Simulation summary

When free-standing 2H-WSe2 monolayer with an adsorbed Ru atom is calculated with rev-vdW-DF2, the charge state with the lowest formation energy at midgap E_F is 0.00 e.

When S-site Y in free-standing 2H-MoS2 single layer is calculated with r2SCAN+rVV10, the charge state with the lowest formation energy at midgap E_F is 0.00 e.